silicon (100)-(2×1) surface with one NH2 group and one hydrogen atom per dimer and the groups lined up on one side of the row, band of the rock of NH2 bonded to Si (the higher in wavenumber of 2 such; one mode per cell) at the reacting site after the step N-H* + MoO2Cl2 → N-MoO2Cl* + HCl, A_cell = 1.2 nm²
functional: r²SCAN+rVV10
remark: the product may have lower forms
vibrational frequency in the harmonic approximation: 872 1/cm
harmonic vibrational frequency upon H-to-D isotopic substitution: 660 1/cm

gaseous LiI, name: lithium iodide
functional: ωB97M-V//ωB97X-D3(BJ)
cation relaxation energy (E_relaxed − E_neutral geometry): -0.20 eV
energy of the optimised anion relative to the vertically formed anion: -0.06 eV

gas-phase dissociative electron attachment e⁻ + TaCl3(OMe) → TaCl3 + OCH3⁻
functional: ωB97M-V//ωB97X-D3(BJ)
remark: not checked against measurements; a ground state's spin is unsure; spin-contaminated
thermochemical threshold at 0 K: 2.93 eV

OH-terminated amorphous HfO2 (6.7 OH nm⁻²), reaction O-H* + HfCl4 → O-HfCl3* + HCl at a full inhibitor layer of butanethiol (bound by BuSH + OH* → C4H9S* + H2O; 3.3 per nm²), 1.19 nm² surface unit cell, gas-phase pressure of 10 Pa
functional: transition-state theory on HSE06-D3(BJ)//r²SCAN+rVV10
remark: not checked against measurements; from a constrained structure, not a true saddle; one patch of a glass that a learned potential made; with estimated vibrations
Arrhenius activation energy of the reaction from the adsorbed state at 250 °C: 0.77 eV
base-10 logarithm of the unimolecular rate constant from the adsorbed state in s⁻¹ at 250 °C: 5.7
log10 of the fraction of impinging molecules that react at 250 °C: 0.0

amorphous LaAlO3, reaction La-O + H2O → La-OH + H-O of one molecule with one La-O bond, at one 2.5 Å bond picked as typical, with the attacked La bonded to 8 O, and the leaving O to 1 Al and 3 La at angles of 92°, 98° and 104° to the bond
functional: PBE0-D3(BJ) on r²SCAN+rVV10 geometries
remark: a learned potential made the glass; the attacked bond doesn't fully break; a higher saddle may lie on the way
computed E_g(Γ) at the transition state: 5.94 eV

Ce-alloyed polar Pca2₁ ZrO2 with Ce on 12.5% of cation sites, (111) epitaxial film, +2% biaxial strain, alloy modeled by one Zr28Ce4O64 SQS
functional: HSE06 on r²SCAN+rVV10 geometries
remark: not checked against measurements
computed band gap (counting any defect levels): 3.75 eV

4H-SiC in P63mc, No. 186, silicon-site nickel, most favourable atomic arrangement for each defect charge
functional: DD-r²SCAN
remark: not checked against measurements
defect relaxation volume for q = 0: 1.9 Å3
formation energy sensitivity to equibiaxial tensile strain in the (001) plane for the defect with charge 0, ∂E_form/∂ε: -17 meV/%
strain derivative of the defect formation energy for uniaxial stress along [100] (tensile strain positive), charge state 0, minimum over defect orientations: -50 meV/%
highest slope of formation energy vs. tensile strain among defect orientations, uniaxial stress along [100], charge 0: 15 meV/%

reaction Ru(CH2CHCH2)(CH2CHCH)(cod)* → Ru(CH2CHCH2)(cod)* + CH2CHCH* on Ru(0001), cod: 1,5-cyclooctadiene
functional: harmonic transition-state theory on RPBE//rev-vdW-DF2
log10 of the forward rate constant in s⁻¹ at 200 °C: 8.5
log10 of the forward rate constant in s⁻¹ at 300 °C: 9.4
log10 of the forward rate constant in s⁻¹ at 400 °C: 10.1
log10 of the reverse rate constant in s⁻¹ at 300 °C, per site at unit coverages: 6.0

amorphous indium gallium zinc oxide with an atomic ratio of In:Ga:Zn = 10:1:1, O atom (bonded to 2 In, 1 Ga and 1 Zn at 1.91 to 2.30 Å), sample 3, generated by quenching, no defect introduced
functional: r²SCAN
remark: such values missed their lab check; a learned potential made the glass
¹⁷O QCC (C_Q): 3.83 MHz
electric-field-gradient (EFG) asymmetry η: 0.77

gaseous SiCl3(OCH2CF3), name: trichloro(2,2,2-trifluoroethoxy)silane
functional: binary-encounter-Bethe (BEB) theory on Hartree-Fock orbitals with an ωB97M-V threshold
remark: not checked against measurements
maximum total electron ionization cross section σ_max: 17.6 Å²
position of the maximum in the electron ionisation cross-section: 90 eV

gas-phase reaction RuBr3 + H2 → RuHBr2 + HBr
functional: PBE0-D3(BJ)
remark: not checked against measurements
ΔrH(298 K): 34.2 kJ/mol
reaction entropy at a temperature of 298 K and a pressure of 1 bar: 26 J/(mol K)

InGaZnO4 in the amorphous phase, Ga atom (bonded to 4 O; 3.90 Å from the defect) at an O vacancy (charge 0; the missing O was bonded to 1 In and 2 Zn; nearest metals Zn at 1.9 Å, In at 1.9 Å, Zn at 2.3 Å, Ga at 2.8 Å and Ga at 3.0 Å)
functional: LAK on r²SCAN geometries
remark: such values missed their lab check; a learned potential made the glass
⁷¹Ga NMR quadrupolar coupling parameter C_Q: 11.3 MHz

amorphous indium gallium zinc oxide with an atomic ratio of In:Ga:Zn = 3:1:1, O atom (neighbours Ga at 1.99 Å (which has 5 O), In at 2.16 Å (5 O), Ga at 2.20 Å (5 O), In at 2.38 Å (6 O)), defect-free quenched configuration #2, spectral broadening 1 eV, measured ZnO peak used as the energy calibration standard
functional: r²SCAN with half a core hole
remark: not checked against measurements; a learned potential made the glass
σ_peak (O K-edge absorption, 1st of 4 peaks): 1.00 Mb
cross section at the 2nd of 4 maxima in the O K-edge NEXAFS: 1.04 Mb
O K-edge XANES peak cross-section (peak 3 of 4): 0.39 Mb
peak absorption cross section σ_peak at the oxygen K edge (4th peak out of 4): 0.38 Mb

SiH3SiH2SiH2 on Ni/Si-terminated NiSi(111) with preadsorbed Cp (1.9 nm⁻²), lateral cell area: 1.54 nm²
functional: r²SCAN+rVV10//rev-vdW-DF2
remark: the same calculation in rev-vdW-DF2 missed its lab check on clean surfaces; the clean surface's cell may differ in width
coverage-induced change in adsorption energy from the clean surface (positive if weaker): -0.01 eV

rutile cell of 16 TiO2 formula units in which 1 La and 1 Ta occupy Ti sites, lowest in energy of the configurations sampled, zero-stress P1 structure, undistorted rutile axes a ≤ b, monodomain at 0 K with strain held fixed
functional: LDA
remark: the same calculation in r2SCAN+rVV10 missed its lab check; the rutile cell is partly reconstructed; the rutile cell can't hold a distortion that may lower it; the cell is polar, so this may be a frozen ferroelectric's response; undoped rutile TiO2 comes out much too soft
Tr(ε_static)/3: 131
static dielectric tensor component ε_aa: 96.8
static permittivity ε_b: 104
static dielectric tensor component ε_cc: 191

a-InZnO (In:Zn = 2:1), In atom (bonded to 6 O; 3.77 Å from the defect) at interstitial H (charge -1; as H on metal; nearest metals In at 1.8 Å, In at 2.1 Å, In at 2.7 Å, Zn at 3.1 Å and Zn at 3.4 Å)
functional: HSE06 on r²SCAN geometries
remark: such values missed their lab check, which had only other elements; a learned potential made the glass; usually not the lowest form at this charge
¹¹⁵In NQCC (C_Q): -235 MHz